We ran DFT (r2SCAN) on Ta3W5 (space group R32) and found that its a-axis lattice constant is 7.259 Å, its lattice parameter c is 8.901 Å, its crystallographic density Dx is 17.93 g/cm^3 and its avg. NN distance rNN is 2.640 Å.